Relaxed structures from a DFT study of the reaction GeH4(g) → GeH3* + H* (dissociative adsorption; GeH3 goes to the B atom and H to the Ge atom) at the two atoms of one dimer (bare Ge and bare B) on clean Ge(001)-2×1

They can include metastable forms and reference structures, such as a clean host or a free molecule. Learned potentials proposed many of the starting structures, and made any amorphous part.

A slab (BGe112H36, net moment 1 μB), relaxed in r2SCAN+rVV10 with the first 64 atoms held:
149
Lattice="16.001 0 0 0 16.001 0 0 0 25" pbc="T T F"
H 2 0.829 6
H 6 0.829 6
H 10.001 0.829 6
H 14.001 0.829 6
H 2 3.171 6
H 6 3.171 6
H 10.001 3.171 6
H 14.001 3.171 6
H 2 4.829 6
H 6 4.829 6
H 10.001 4.829 6
H 14.001 4.829 6
H 2 7.171 6
H 6 7.171 6
H 10.001 7.171 6
H 14.001 7.171 6
H 2 8.83 6
H 6 8.83 6
H 10.001 8.83 6
H 14.001 8.83 6
H 2 11.172 6
H 6 11.172 6
H 10.001 11.172 6
H 14.001 11.172 6
H 2 12.83 6
H 6 12.83 6
H 10.001 12.83 6
H 14.001 12.83 6
H 2 15.172 6
H 6 15.172 6
H 10.001 15.172 6
H 14.001 15.172 6
Ge 2 2 7
Ge 6 2 7
Ge 10.001 2 7
Ge 14.001 2 7
Ge 2 6 7
Ge 6 6 7
Ge 10.001 6 7
Ge 14.001 6 7
Ge 2 10.001 7
Ge 6 10.001 7
Ge 10.001 10.001 7
Ge 14.001 10.001 7
Ge 2 14.001 7
Ge 6 14.001 7
Ge 10.001 14.001 7
Ge 14.001 14.001 7
Ge 0 2 8.414
Ge 4 2 8.414
Ge 8.001 2 8.414
Ge 12.001 2 8.414
Ge 0 6 8.414
Ge 4 6 8.414
Ge 8.001 6 8.414
Ge 12.001 6 8.414
Ge 0 10.001 8.414
Ge 4 10.001 8.414
Ge 8.001 10.001 8.414
Ge 12.001 10.001 8.414
Ge 0 14.001 8.414
Ge 4 14.001 8.414
Ge 8.001 14.001 8.414
Ge 12.001 14.001 8.414
Ge 4.06 0 9.823
Ge 7.986 0.003 9.824
Ge 12.056 0 9.828
Ge 15.981 0 9.829
Ge 4.018 4.002 9.828
Ge 7.94 4.001 9.825
Ge 12.023 3.996 9.817
Ge 15.937 4.003 9.827
Ge 4.065 8.001 9.827
Ge 7.983 7.998 9.82
Ge 12.053 8.001 9.825
Ge 15.99 8.001 9.823
Ge 4.018 11.998 9.828
Ge 7.942 11.999 9.823
Ge 12.024 12.004 9.815
Ge 15.938 11.999 9.826
Ge 2.028 0.001 11.146
Ge 1.969 4 11.145
Ge 9.983 3.973 11.128
Ge 2.032 8 11.147
Ge 10.018 7.997 11.146
Ge 1.97 11.999 11.145
Ge 9.984 12.018 11.125
Ge 10.024 0.002 11.153
Ge 6.028 0.002 11.325
Ge 14.02 0 11.338
Ge 5.977 4.008 11.339
Ge 13.968 4.007 11.336
Ge 6.033 7.999 11.335
Ge 14.029 8.004 11.319
Ge 5.977 11.994 11.335
Ge 13.969 11.997 11.333
Ge 1.998 2 12.537
Ge 9.995 1.997 12.541
Ge 1.996 5.999 12.535
Ge 9.969 5.974 12.51
Ge 1.998 10.001 12.54
Ge 9.981 10.013 12.508
Ge 1.999 14 12.533
Ge 9.997 14.003 12.52
Ge 5.999 2.001 12.789
Ge 13.992 2.007 12.796
Ge 6.009 6.007 12.811
Ge 13.988 6.018 12.791
Ge 6.019 9.994 12.805
Ge 13.99 9.99 12.793
Ge 6.008 14.003 12.783
Ge 13.994 13.994 12.797
Ge 3.912 1.875 14.13
Ge 11.902 1.915 14.139
Ge 0.081 2.132 14.129
Ge 8.081 2.128 14.134
Ge 0.079 5.875 14.126
Ge 8.111 5.888 14.138
Ge 3.909 6.131 14.13
Ge 11.902 6.199 14.136
Ge 11.889 9.819 14.117
Ge 3.921 9.865 14.125
Ge 0.08 10.129 14.132
Ge 8.119 10.128 14.131
Ge 0.087 13.874 14.129
Ge 8.093 13.861 14.119
Ge 3.92 14.137 14.12
Ge 11.882 14.097 14.101
B 11.067 8.009 14.667
Ge 0.983 0.004 14.916
Ge 3.01 4.003 14.916
Ge 10.964 4.066 14.93
Ge 0.981 8.001 14.915
Ge 9.041 8.008 14.947
Ge 3.04 12.001 14.901
Ge 8.986 15.995 14.894
Ge 10.999 11.955 15.014
Ge 3.376 0.001 15.738
Ge 0.618 4.004 15.739
Ge 8.579 4.012 15.742
Ge 3.37 8.002 15.741
Ge 0.658 12.003 15.729
Ge 11.367 15.99 15.723
Ge 8.553 11.994 15.766
H 13.792 13.344 16.849
H 11.678 12.04 16.889
H 13.812 10.856 17.271
Ge 13.111 12.175 17.532
H 12.868 12.424 19.011

A slab (BGe112H36, net moment 1 μB), relaxed in r2SCAN+rVV10 with the first 64 atoms held:
149
Lattice="16.001 0 0 0 16.001 0 0 0 25" pbc="T T F"
H 2 0.829 6
H 6 0.829 6
H 10.001 0.829 6
H 14.001 0.829 6
H 2 3.171 6
H 6 3.171 6
H 10.001 3.171 6
H 14.001 3.171 6
H 2 4.829 6
H 6 4.829 6
H 10.001 4.829 6
H 14.001 4.829 6
H 2 7.171 6
H 6 7.171 6
H 10.001 7.171 6
H 14.001 7.171 6
H 2 8.83 6
H 6 8.83 6
H 10.001 8.83 6
H 14.001 8.83 6
H 2 11.172 6
H 6 11.172 6
H 10.001 11.172 6
H 14.001 11.172 6
H 2 12.83 6
H 6 12.83 6
H 10.001 12.83 6
H 14.001 12.83 6
H 2 15.172 6
H 6 15.172 6
H 10.001 15.172 6
H 14.001 15.172 6
Ge 2 2 7
Ge 6 2 7
Ge 10.001 2 7
Ge 14.001 2 7
Ge 2 6 7
Ge 6 6 7
Ge 10.001 6 7
Ge 14.001 6 7
Ge 2 10.001 7
Ge 6 10.001 7
Ge 10.001 10.001 7
Ge 14.001 10.001 7
Ge 2 14.001 7
Ge 6 14.001 7
Ge 10.001 14.001 7
Ge 14.001 14.001 7
Ge 0 2 8.414
Ge 4 2 8.414
Ge 8.001 2 8.414
Ge 12.001 2 8.414
Ge 0 6 8.414
Ge 4 6 8.414
Ge 8.001 6 8.414
Ge 12.001 6 8.414
Ge 0 10.001 8.414
Ge 4 10.001 8.414
Ge 8.001 10.001 8.414
Ge 12.001 10.001 8.414
Ge 0 14.001 8.414
Ge 4 14.001 8.414
Ge 8.001 14.001 8.414
Ge 12.001 14.001 8.414
Ge 4.062 0.001 9.824
Ge 7.989 0.001 9.828
Ge 12.058 0 9.825
Ge 15.982 -0.001 9.829
Ge 4.026 4.005 9.834
Ge 7.944 4.001 9.827
Ge 12.022 3.996 9.817
Ge 15.94 4.003 9.827
Ge 4.066 8 9.827
Ge 7.971 7.998 9.812
Ge 12.056 8.001 9.817
Ge 15.995 8.001 9.819
Ge 4.014 11.999 9.828
Ge 7.934 12.002 9.822
Ge 12.024 12.003 9.813
Ge 15.931 11.996 9.83
Ge 2.03 0.001 11.144
Ge 1.972 4.002 11.144
Ge 9.985 3.986 11.134
Ge 2.034 8 11.148
Ge 10.014 7.982 11.118
Ge 1.964 11.999 11.146
Ge 9.983 12.028 11.117
Ge 10.032 0.002 11.155
Ge 6.029 0.009 11.33
Ge 13.969 4.001 11.333
Ge 6.03 8.001 11.34
Ge 14.032 7.991 11.307
Ge 5.972 12.001 11.341
Ge 13.956 11.986 11.347
Ge 14.02 15.995 11.336
Ge 5.987 4.023 11.352
Ge 9.905 10.008 12.445
Ge 2 2.001 12.533
Ge 9.998 2.001 12.541
Ge 2.005 5.999 12.539
Ge 9.978 5.983 12.498
Ge 1.984 10 12.538
Ge 1.992 14.001 12.533
Ge 9.992 14 12.535
Ge 6.002 2.01 12.794
Ge 13.995 2.001 12.792
Ge 6.044 6.025 12.838
Ge 13.993 6.013 12.785
Ge 5.998 9.999 12.807
Ge 13.979 9.958 12.8
Ge 5.993 14.01 12.791
Ge 13.985 13.99 12.802
Ge 11.789 9.813 14.021
Ge 3.912 1.879 14.127
Ge 11.907 1.908 14.133
Ge 0.083 2.128 14.124
Ge 8.084 2.162 14.136
Ge 0.081 5.87 14.126
Ge 3.924 6.139 14.136
Ge 11.882 6.212 14.079
Ge 3.901 9.874 14.134
Ge 0.069 10.118 14.141
Ge 8.117 10.122 14.103
Ge 0.078 13.869 14.128
Ge 8.081 13.898 14.124
Ge 3.905 14.136 14.129
Ge 11.891 14.089 14.14
Ge 8.175 5.968 14.15
Ge 0.98 -0.001 14.913
Ge 8.982 0.03 14.904
Ge 3.015 4.01 14.915
Ge 11.006 4.06 14.923
Ge 0.984 7.992 14.924
Ge 3.004 12.005 14.916
Ge 10.936 11.955 14.946
B 11.187 7.952 15.08
Ge 8.986 8.08 15.189
Ge 3.37 0.007 15.74
Ge 11.367 0.005 15.735
Ge 0.62 3.998 15.738
Ge 8.627 4.047 15.728
Ge 0.611 12.001 15.743
Ge 8.558 12.002 15.717
Ge 3.37 8.004 15.75
H 12.011 8.555 15.791
Ge 11.218 7.307 17.164
H 10.233 6.144 17.288
H 12.631 6.81 17.49
H 10.834 8.459 18.087

A slab (BGe112H36, net moment 1 μB), relaxed in r2SCAN+rVV10 with the first 64 atoms held:
149
Lattice="16.001 0 0 0 16.001 0 0 0 25" pbc="T T F"
H 2 0.829 6
H 6 0.829 6
H 10.001 0.829 6
H 14.001 0.829 6
H 2 3.171 6
H 6 3.171 6
H 10.001 3.171 6
H 14.001 3.171 6
H 2 4.829 6
H 6 4.829 6
H 10.001 4.829 6
H 14.001 4.829 6
H 2 7.171 6
H 6 7.171 6
H 10.001 7.171 6
H 14.001 7.171 6
H 2 8.83 6
H 6 8.83 6
H 10.001 8.83 6
H 14.001 8.83 6
H 2 11.172 6
H 6 11.172 6
H 10.001 11.172 6
H 14.001 11.172 6
H 2 12.83 6
H 6 12.83 6
H 10.001 12.83 6
H 14.001 12.83 6
H 2 15.172 6
H 6 15.172 6
H 10.001 15.172 6
H 14.001 15.172 6
Ge 2 2 7
Ge 6 2 7
Ge 10.001 2 7
Ge 14.001 2 7
Ge 2 6 7
Ge 6 6 7
Ge 10.001 6 7
Ge 14.001 6 7
Ge 2 10.001 7
Ge 6 10.001 7
Ge 10.001 10.001 7
Ge 14.001 10.001 7
Ge 2 14.001 7
Ge 6 14.001 7
Ge 10.001 14.001 7
Ge 14.001 14.001 7
Ge 0 2 8.414
Ge 4 2 8.414
Ge 8.001 2 8.414
Ge 12.001 2 8.414
Ge 0 6 8.414
Ge 4 6 8.414
Ge 8.001 6 8.414
Ge 12.001 6 8.414
Ge 0 10.001 8.414
Ge 4 10.001 8.414
Ge 8.001 10.001 8.414
Ge 12.001 10.001 8.414
Ge 0 14.001 8.414
Ge 4 14.001 8.414
Ge 8.001 14.001 8.414
Ge 12.001 14.001 8.414
Ge 4.062 0 9.823
Ge 7.986 0.003 9.824
Ge 12.057 -0.001 9.827
Ge 15.982 0 9.828
Ge 4.019 4.002 9.83
Ge 7.939 4.002 9.825
Ge 12.022 3.997 9.816
Ge 15.936 4.002 9.825
Ge 4.067 8 9.826
Ge 7.982 7.998 9.819
Ge 12.053 8.001 9.825
Ge 15.99 8.001 9.822
Ge 4.019 11.998 9.828
Ge 7.94 11.999 9.823
Ge 12.023 12.004 9.815
Ge 15.937 11.998 9.825
Ge 1.967 4.001 11.142
Ge 9.983 3.978 11.128
Ge 2.033 8.003 11.144
Ge 10.017 8 11.143
Ge 1.968 11.998 11.143
Ge 9.983 12.019 11.124
Ge 2.03 15.999 11.144
Ge 10.025 0.004 11.152
Ge 6.029 0.003 11.327
Ge 5.977 4.008 11.342
Ge 13.967 4.007 11.334
Ge 6.034 7.998 11.335
Ge 14.029 8.006 11.318
Ge 5.977 11.993 11.337
Ge 13.968 11.996 11.333
Ge 14.021 15.999 11.337
Ge 1.997 1.999 12.532
Ge 9.998 2 12.54
Ge 1.993 6.001 12.532
Ge 9.968 5.98 12.51
Ge 1.998 10.001 12.539
Ge 9.979 10.015 12.506
Ge 2 13.997 12.533
Ge 9.996 14.004 12.519
Ge 6.001 2.001 12.792
Ge 13.994 2.006 12.792
Ge 6.01 6.006 12.814
Ge 13.988 6.019 12.788
Ge 6.02 9.992 12.805
Ge 13.988 9.991 12.794
Ge 6.009 14.003 12.784
Ge 13.996 13.992 12.796
Ge 3.91 1.874 14.127
Ge 11.908 1.913 14.137
Ge 0.081 2.13 14.125
Ge 8.086 2.129 14.134
Ge 0.077 5.874 14.124
Ge 8.112 5.887 14.142
Ge 3.907 6.132 14.128
Ge 11.903 6.202 14.133
Ge 11.886 9.818 14.114
Ge 3.923 9.861 14.124
Ge 0.08 10.129 14.132
Ge 8.119 10.126 14.131
Ge 0.087 13.87 14.131
Ge 8.091 13.86 14.121
Ge 3.921 14.136 14.119
Ge 11.882 14.097 14.097
B 11.068 8.009 14.669
Ge 0.983 0.002 14.913
Ge 3.005 4.003 14.913
Ge 10.973 4.065 14.925
Ge 0.981 8 14.916
Ge 3.044 11.998 14.9
Ge 8.989 15.994 14.893
Ge 9.042 8.007 14.953
Ge 10.998 11.956 15.014
Ge 3.374 0 15.738
Ge 0.612 4.002 15.737
Ge 8.594 4.011 15.745
Ge 3.37 8 15.743
Ge 0.664 11.999 15.73
Ge 11.371 15.987 15.717
Ge 8.554 11.993 15.769
H 13.833 13.278 16.771
H 11.679 12.045 16.881
H 13.786 10.778 17.133
Ge 13.148 12.115 17.459
H 12.978 12.333 18.954

A slab (BGe112H36, net moment 1 μB), relaxed in r2SCAN+rVV10 with the first 64 atoms held:
149
Lattice="16.001 0 0 0 16.001 0 0 0 25" pbc="T T F"
H 2 0.829 6
H 6 0.829 6
H 10.001 0.829 6
H 14.001 0.829 6
H 2 3.171 6
H 6 3.171 6
H 10.001 3.171 6
H 14.001 3.171 6
H 2 4.829 6
H 6 4.829 6
H 10.001 4.829 6
H 14.001 4.829 6
H 2 7.171 6
H 6 7.171 6
H 10.001 7.171 6
H 14.001 7.171 6
H 2 8.83 6
H 6 8.83 6
H 10.001 8.83 6
H 14.001 8.83 6
H 2 11.172 6
H 6 11.172 6
H 10.001 11.172 6
H 14.001 11.172 6
H 2 12.83 6
H 6 12.83 6
H 10.001 12.83 6
H 14.001 12.83 6
H 2 15.172 6
H 6 15.172 6
H 10.001 15.172 6
H 14.001 15.172 6
Ge 2 2 7
Ge 6 2 7
Ge 10.001 2 7
Ge 14.001 2 7
Ge 2 6 7
Ge 6 6 7
Ge 10.001 6 7
Ge 14.001 6 7
Ge 2 10.001 7
Ge 6 10.001 7
Ge 10.001 10.001 7
Ge 14.001 10.001 7
Ge 2 14.001 7
Ge 6 14.001 7
Ge 10.001 14.001 7
Ge 14.001 14.001 7
Ge 0 2 8.414
Ge 4 2 8.414
Ge 8.001 2 8.414
Ge 12.001 2 8.414
Ge 0 6 8.414
Ge 4 6 8.414
Ge 8.001 6 8.414
Ge 12.001 6 8.414
Ge 0 10.001 8.414
Ge 4 10.001 8.414
Ge 8.001 10.001 8.414
Ge 12.001 10.001 8.414
Ge 0 14.001 8.414
Ge 4 14.001 8.414
Ge 8.001 14.001 8.414
Ge 12.001 14.001 8.414
Ge 4.063 0 9.823
Ge 7.989 -0.001 9.828
Ge 12.057 0 9.827
Ge 15.983 0 9.828
Ge 4.019 4.002 9.829
Ge 7.941 4.002 9.824
Ge 12.022 3.996 9.816
Ge 15.938 4.002 9.825
Ge 4.065 8 9.827
Ge 7.979 8.003 9.819
Ge 12.051 8 9.824
Ge 15.99 8 9.822
Ge 4.019 11.998 9.829
Ge 7.938 12 9.823
Ge 12.024 12.004 9.815
Ge 15.936 11.998 9.826
Ge 2.031 0 11.144
Ge 1.968 4 11.144
Ge 9.983 3.985 11.128
Ge 2.032 8 11.146
Ge 10.014 8.011 11.14
Ge 1.968 11.999 11.143
Ge 9.983 12.029 11.123
Ge 10.029 0.003 11.158
Ge 6.03 -0.001 11.329
Ge 5.978 4.007 11.338
Ge 13.969 4.004 11.331
Ge 6.031 7.999 11.337
Ge 14.028 7.998 11.316
Ge 5.977 11.992 11.34
Ge 13.967 11.993 11.334
Ge 14.022 15.999 11.336
Ge 2.002 2.001 12.534
Ge 10.001 2.004 12.535
Ge 1.995 5.999 12.537
Ge 9.97 5.996 12.501
Ge 1.995 10 12.536
Ge 9.966 10.031 12.506
Ge 1.998 14 12.531
Ge 9.997 14.003 12.537
Ge 6.008 2 12.789
Ge 13.998 2.005 12.791
Ge 6.016 6.005 12.811
Ge 13.987 6.011 12.787
Ge 6.01 9.993 12.812
Ge 13.987 9.982 12.788
Ge 6 14 12.792
Ge 13.994 13.992 12.795
Ge 3.919 1.868 14.125
Ge 11.899 1.894 14.112
Ge 0.085 2.125 14.126
Ge 8.091 2.139 14.132
Ge 0.075 5.867 14.127
Ge 8.118 5.873 14.134
Ge 3.914 6.133 14.128
Ge 11.882 6.182 14.098
Ge 11.899 9.796 14.129
Ge 3.91 9.868 14.13
Ge 0.076 10.124 14.124
Ge 8.112 10.108 14.137
Ge 0.083 13.866 14.126
Ge 8.085 13.869 14.13
Ge 3.91 14.128 14.127
Ge 11.903 14.08 14.136
B 11.065 7.988 14.662
Ge 8.989 0.002 14.895
Ge 3.024 4 14.911
Ge 0.977 7.996 14.913
Ge 10.963 11.93 14.927
Ge 3.01 11.998 14.914
Ge 0.984 15.995 14.912
Ge 11.007 4.041 15.004
Ge 9.041 7.99 14.957
Ge 3.374 -0.001 15.739
Ge 11.371 -0.001 15.724
Ge 0.633 3.995 15.734
Ge 3.366 7.999 15.742
Ge 0.617 11.995 15.737
Ge 8.579 11.985 15.741
Ge 8.569 4.009 15.769
H 11.841 3.914 16.814
H 13.927 5.244 16.938
Ge 12.656 4.923 17.704
H 11.769 6.137 17.898
H 12.928 4.181 19.001

A slab (BGe112H36, net moment 1 μB), relaxed in r2SCAN+rVV10 with the first 64 atoms held:
149
Lattice="16.001 0 0 0 16.001 0 0 0 25" pbc="T T F"
H 2 0.829 6
H 6 0.829 6
H 10.001 0.829 6
H 14.001 0.829 6
H 2 3.171 6
H 6 3.171 6
H 10.001 3.171 6
H 14.001 3.171 6
H 2 4.829 6
H 6 4.829 6
H 10.001 4.829 6
H 14.001 4.829 6
H 2 7.171 6
H 6 7.171 6
H 10.001 7.171 6
H 14.001 7.171 6
H 2 8.83 6
H 6 8.83 6
H 10.001 8.83 6
H 14.001 8.83 6
H 2 11.172 6
H 6 11.172 6
H 10.001 11.172 6
H 14.001 11.172 6
H 2 12.83 6
H 6 12.83 6
H 10.001 12.83 6
H 14.001 12.83 6
H 2 15.172 6
H 6 15.172 6
H 10.001 15.172 6
H 14.001 15.172 6
Ge 2 2 7
Ge 6 2 7
Ge 10.001 2 7
Ge 14.001 2 7
Ge 2 6 7
Ge 6 6 7
Ge 10.001 6 7
Ge 14.001 6 7
Ge 2 10.001 7
Ge 6 10.001 7
Ge 10.001 10.001 7
Ge 14.001 10.001 7
Ge 2 14.001 7
Ge 6 14.001 7
Ge 10.001 14.001 7
Ge 14.001 14.001 7
Ge 0 2 8.414
Ge 4 2 8.414
Ge 8.001 2 8.414
Ge 12.001 2 8.414
Ge 0 6 8.414
Ge 4 6 8.414
Ge 8.001 6 8.414
Ge 12.001 6 8.414
Ge 0 10.001 8.414
Ge 4 10.001 8.414
Ge 8.001 10.001 8.414
Ge 12.001 10.001 8.414
Ge 0 14.001 8.414
Ge 4 14.001 8.414
Ge 8.001 14.001 8.414
Ge 12.001 14.001 8.414
Ge 4.064 0 9.824
Ge 7.99 0 9.828
Ge 12.063 0 9.824
Ge 15.984 0 9.828
Ge 4.012 4.001 9.825
Ge 7.943 4.003 9.828
Ge 12.014 4.001 9.824
Ge 15.937 4.001 9.823
Ge 4.063 8.001 9.824
Ge 7.979 8.001 9.82
Ge 12.065 8 9.819
Ge 15.996 8.001 9.816
Ge 4.011 12 9.826
Ge 7.942 11.999 9.828
Ge 12.015 12 9.824
Ge 15.936 12 9.823
Ge 2.032 -0.001 11.143
Ge 1.967 3.999 11.144
Ge 2.033 8.002 11.145
Ge 10.026 7.999 11.131
Ge 1.965 11.999 11.146
Ge 10.035 0.001 11.15
Ge 9.974 4.003 11.155
Ge 9.974 11.998 11.153
Ge 6.031 0 11.331
Ge 14.024 0.001 11.335
Ge 5.972 3.995 11.329
Ge 13.97 4 11.327
Ge 6.028 8.001 11.333
Ge 14.04 8.001 11.309
Ge 5.97 12.007 11.329
Ge 13.97 12.002 11.327
Ge 1.999 1.999 12.534
Ge 10.005 2.001 12.538
Ge 1.993 6 12.531
Ge 9.995 6.014 12.529
Ge 1.989 10 12.538
Ge 9.994 9.986 12.525
Ge 1.997 14 12.533
Ge 10.005 14 12.534
Ge 6.002 1.999 12.795
Ge 13.992 2.005 12.793
Ge 5.991 5.998 12.792
Ge 13.994 6.01 12.771
Ge 5.989 10.005 12.79
Ge 13.994 9.993 12.77
Ge 6 14.002 12.797
Ge 13.994 13.998 12.795
Ge 3.912 1.87 14.129
Ge 11.906 1.918 14.138
Ge 0.081 2.129 14.124
Ge 8.093 2.128 14.127
Ge 0.076 5.872 14.116
Ge 8.107 5.873 14.098
Ge 3.904 6.13 14.127
Ge 11.916 6.226 14.096
Ge 11.915 9.779 14.09
Ge 3.903 9.874 14.13
Ge 0.071 10.128 14.125
Ge 8.105 10.128 14.095
Ge 0.082 13.868 14.126
Ge 8.094 13.874 14.125
Ge 3.909 14.13 14.13
Ge 11.906 14.088 14.136
Ge 0.98 -0.001 14.912
Ge 8.992 0.001 14.912
Ge 3.006 3.999 14.911
Ge 11.019 4.082 14.928
Ge 0.962 8 14.923
Ge 11.019 11.923 14.924
Ge 3 12.002 14.915
B 11.565 8.004 15.14
Ge 8.432 8.002 15.334
H 10.294 8.006 15.433
Ge 3.371 0 15.742
Ge 11.382 0.002 15.736
Ge 0.613 4.003 15.733
Ge 8.625 4.016 15.713
Ge 3.366 8 15.743
Ge 0.607 11.997 15.744
Ge 8.625 11.985 15.709
H 14.075 7.879 16.679
Ge 12.563 8.005 16.942
H 12.372 9.304 17.734
H 12.175 6.831 17.848

A slab (BGe112H36, net moment 1 μB), relaxed in r2SCAN+rVV10 with the first 64 atoms held:
149
Lattice="16.001 0 0 0 16.001 0 0 0 25" pbc="T T F"
H 2 0.829 6
H 6 0.829 6
H 10.001 0.829 6
H 14.001 0.829 6
H 2 3.171 6
H 6 3.171 6
H 10.001 3.171 6
H 14.001 3.171 6
H 2 4.829 6
H 6 4.829 6
H 10.001 4.829 6
H 14.001 4.829 6
H 2 7.171 6
H 6 7.171 6
H 10.001 7.171 6
H 14.001 7.171 6
H 2 8.83 6
H 6 8.83 6
H 10.001 8.83 6
H 14.001 8.83 6
H 2 11.172 6
H 6 11.172 6
H 10.001 11.172 6
H 14.001 11.172 6
H 2 12.83 6
H 6 12.83 6
H 10.001 12.83 6
H 14.001 12.83 6
H 2 15.172 6
H 6 15.172 6
H 10.001 15.172 6
H 14.001 15.172 6
Ge 2 2 7
Ge 6 2 7
Ge 10.001 2 7
Ge 14.001 2 7
Ge 2 6 7
Ge 6 6 7
Ge 10.001 6 7
Ge 14.001 6 7
Ge 2 10.001 7
Ge 6 10.001 7
Ge 10.001 10.001 7
Ge 14.001 10.001 7
Ge 2 14.001 7
Ge 6 14.001 7
Ge 10.001 14.001 7
Ge 14.001 14.001 7
Ge 0 2 8.414
Ge 4 2 8.414
Ge 8.001 2 8.414
Ge 12.001 2 8.414
Ge 0 6 8.414
Ge 4 6 8.414
Ge 8.001 6 8.414
Ge 12.001 6 8.414
Ge 0 10.001 8.414
Ge 4 10.001 8.414
Ge 8.001 10.001 8.414
Ge 12.001 10.001 8.414
Ge 0 14.001 8.414
Ge 4 14.001 8.414
Ge 8.001 14.001 8.414
Ge 12.001 14.001 8.414
Ge 7.985 0.001 9.824
Ge 12.06 -0.001 9.822
Ge 15.982 -0.002 9.824
Ge 4.017 4.003 9.829
Ge 7.943 4.001 9.823
Ge 12.027 3.997 9.817
Ge 15.934 4.004 9.829
Ge 4.062 8.003 9.821
Ge 7.988 7.998 9.827
Ge 12.063 7.998 9.822
Ge 15.993 8.002 9.821
Ge 4.019 11.997 9.833
Ge 7.938 12.002 9.826
Ge 12.02 12.007 9.82
Ge 15.932 11.997 9.829
Ge 4.055 15.999 9.818
Ge 1.968 4.003 11.146
Ge 9.985 3.994 11.128
Ge 2.035 8.004 11.145
Ge 10.035 8.014 11.149
Ge 1.965 11.995 11.145
Ge 9.978 12.013 11.13
Ge 2.026 15.998 11.142
Ge 10.029 15.992 11.145
Ge 5.981 4.017 11.337
Ge 13.965 4.017 11.344
Ge 6.024 8.017 11.325
Ge 14.036 8.012 11.315
Ge 5.978 11.98 11.346
Ge 13.962 11.986 11.341
Ge 6.021 15.986 11.319
Ge 14.024 15.991 11.329
Ge 1.995 1.998 12.529
Ge 10.014 2.006 12.519
Ge 1.992 6.003 12.535
Ge 9.994 5.964 12.514
Ge 1.994 9.999 12.545
Ge 9.974 10.036 12.506
Ge 1.995 13.999 12.53
Ge 10.002 14.004 12.538
Ge 5.958 1.994 12.763
Ge 14.008 1.996 12.779
Ge 5.988 6.026 12.796
Ge 13.973 6.037 12.798
Ge 6.034 9.987 12.83
Ge 13.952 9.983 12.808
Ge 5.992 13.993 12.791
Ge 13.99 13.99 12.796
Ge 3.896 1.87 14.132
Ge 11.923 1.869 14.113
Ge 8.054 2 14.07
Ge 0.085 2.127 14.124
Ge 0.072 5.886 14.12
Ge 3.903 6.144 14.138
Ge 8.102 6.104 14.082
Ge 11.879 6.309 14.126
Ge 11.849 9.753 14.132
Ge 3.92 9.865 14.134
Ge 8.156 10.041 14.129
Ge 0.061 10.127 14.124
Ge 8.074 13.819 14.131
Ge 0.081 13.866 14.125
Ge 3.903 14.124 14.126
Ge 11.899 14.064 14.138
Ge 3.007 4.01 14.91
Ge 11.187 4.086 14.878
Ge 0.977 8.009 14.919
Ge 10.979 11.907 14.928
Ge 3.008 11.99 14.913
Ge 9.008 15.92 14.924
Ge 0.981 15.996 14.912
Ge 8.755 4.039 15.241
B 11.207 8.021 15.164
Ge 9.059 8.042 15.282
Ge 0.611 4.008 15.728
Ge 8.597 11.942 15.724
Ge 0.615 11.995 15.736
Ge 3.372 15.994 15.743
Ge 11.399 15.982 15.741
Ge 3.365 8.008 15.757
H 11.66 8.012 16.277
H 6.665 7.939 17.509
Ge 8.193 7.92 17.537
H 8.646 6.617 18.197
H 8.681 9.09 18.388
